Computed values

decomposition of adsorbed Pt(CH2)(CH3) to adsorbed Pt(CH3) and adsorbed CH2 on the Pt(111) surface / rev-vdW-DF2 / Pt-C bond length in the transition state (breaking bond) 2.56 Å / absolute value of the transition-state imaginary frequency, frozen slab 35 cm^-1 / Bader charge on the adsorbate in the transition state (net) -0.02 e / ZPE(TS) − ZPE(reactant state) -0.05 eV